DFT results

Calculations on I substituting for Se in CZTSe (Cu2ZnSnSe4) (I-42m, tetragonal) (1 in every 20 substituted) with DFT-PBE (remark: doubtful) yield a substitution energy of 0.5 eV.